DFT results

1. atomic Co adsorbed on Al/Co-terminated CoAl(110) precovered with 6.6 Cl per nm², 0.91 nm² cell: r²SCAN+rVV10//rev-vdW-DF2 (remark: the same calculation in rev-vdW-DF2 missed its lab check on clean surfaces; the energy of spin polarization is rev-vdW-DF2's; the slab's lower magnetic state isn't used) E_form relative to bulk Co 1.16 eV